## InRe3N6 (P31)
r²SCAN results
ρ_calc: 10.65 g/cm3
formation energy ΔE_cp relative to the most competing phases: 5 meV per atom
cohesive energy: 5.53 eV/atom

## MgIn4 (I4/mmm)
r2SCAN+rVV10 results
ρ_calc: 6.60 g/cm3
cohesive energy: 2.53 eV/atom
DOS at the Fermi level: 0.399 per eV per atom

## V6Sc9C14 (C2/m)
r²SCAN results
ρ_calc: 4.40 g/cm3
formation energy ΔE_cp relative to the most competing phases: 12 meV per atom
cohesive energy: 6.53 eV/atom
DOS at the Fermi level: 0.34 per eV per atom

## BC9N2 (Cm)
r2SCAN+U+rVV10 results
ρ_calc: 2.24 g/cm3
formation energy ΔE_cp relative to the most competing phases: 111 meV per atom
DOS at the Fermi level: 0.05 per eV per atom